First-principles data

Hf2RhZr [P4/mmm, No. 123], under uniaxial strain of -0.8% in the [110] direction by PET-MAD-S 1.6 (machine-learned potential) => average volume per atom 19.8 A^3/atom